Task: estimate the r2SCAN result for Na2SrSnSe4 in I-42m.
Answer: ΔH_f -1.27 eV per atom